the gas-phase dissociative ionization e⁻ + AlH3(OH2) → AlH3 + H2O⁺ + 2 e⁻
functional: B2GP-PLYP-D3(BJ)//ωB97X-D3(BJ)
remark: not checked against measurements
0 K thermochemical threshold energy: 13.21 eV